DFT results

transition state of the gas-phase oxidative addition Ir(C2H4)(acac) + H2O → IrH(C2H4)(acac)(OH), singlet path; acac: acetylacetonate by ωB97X-D3(BJ) → distance between the O and H atoms of the bond being broken 1.40 Å, Mayer bond order (MBO) of the O–H bond being broken 0.31, forming Ir–O bond length 2.07 Å, Mayer bond order of the developing iridium–oxygen bond 0.67, forming Ir–H bond length 1.59 Å, Mayer bond order of the developing iridium–hydrogen bond 0.71
reduced-density amorphous InGaZnO4 (ρ = 5.24 g cm⁻³), Zn atom (bonded to 4 O; 2.32 Å from the defect) at an O vacancy (charge +2; the missing O was bonded to 2 Ga and 1 Zn; nearest metals Ga at 1.8 Å, Ga at 2.0 Å, Zn at 2.3 Å, Zn at 3.0 Å and Zn at 3.7 Å) by r2SCAN (remark: not checked against measurements; a learned potential made the glass; includes a lasting rearrangement of the glass; without the cell's charged background, about 0.2 eV higher per unit of positive charge; with the core hole its sign may differ) → initial-state ΔBE(Zn 1s) vs. the Zn mean in the defect-free film 0.23 eV, change in the atom's initial-state Zn 1s binding energy on introducing the defect 0.35 eV
hexamethyldisiloxane adsorbed on bare Cu(111), coverage 0.67 per nm², intact by r²SCAN+rVV10 → substrate deformation energy E_def,sub 0.00 eV, deformation energy of the adsorbate 0.02 eV, interaction energy of adsorbate and substrate frozen in their adsorbed geometries -0.77 eV, E_ads,nl (nonlocal dispersion part of the adsorption energy) -0.54 eV
freestanding (112)-oriented tetragonal HfO2 (P42/nmc) thin film with a thickness of 8 cation layers, indexed on a 3.6 × 3.6 × 5.2 Å cell, with 3 HCl taken up on each face per 36 Å² cell by r²SCAN+rVV10 (remark: not checked against measurements; it may have no barrier to the lower form; sensitive to the arrangement of H; only metastable) → size of the vacuum-level shift from one face to the other 0.00 eV, ionization energy shift with respect to the bare film (referenced to the bulk band edge, average of both faces) 2.85 eV
alpha-cristobalite SiO2 (101) surface, single silanol coverage 4.9 /nm², reaction O-H* + SiMe3(OEt) → O-SiMe3* + EtOH (first ligand exchange), 1.63 nm² cell by transition-state theory on rev-vdW-DF2//r²SCAN+rVV10 (remark: r2SCAN+rVV10 missed its lab check on barriers) → log10 of the surface reaction rate constant in s⁻¹, starting from the adsorbed state, at 100 °C -6.1, log10 of the surface reaction rate constant in s⁻¹, starting from the adsorbed state, at 200 °C -2.4, log10 of the surface reaction rate constant in s⁻¹, starting from the adsorbed state, at 300 °C -0.1, log10 of the surface reaction rate constant in s⁻¹, starting from the adsorbed state, at 400 °C 1.6
corundum (alumina), point defect P(O) by r2SCAN → d_NN(P–O) at q = +7 1.50 Å, P displacement from the ideal lattice site, charge state +7 2.14 Å, d_NN(P–O) at q = +5 1.53 Å, P displacement from the ideal lattice site, charge state +5 1.28 Å, d_NN(P–O) at q = +4 1.60 Å, P displacement from the ideal lattice site, charge state +4 1.29 Å
zinc selenide, point defect W(Zn) by DD-RSH-CAM → photoluminescence linewidth at 300 K for recombination of a conduction-band electron with the defect in charge state +2 0.35 eV
Al3YN4 (Cm, no. 8), point defect Mg(Al), an ordered alloy, on the 2a site with 4 N neighbours at a mean 1.95 Å by DD-RSH-CAM → d_NN(Mg–N) at q = +1 2.03 Å, Mg displacement from the ideal lattice site, charge state +1 0.54 Å, d_NN(Mg–N) at q = -1 2.04 Å, Mg displacement from the ideal lattice site, charge state -1 0.05 Å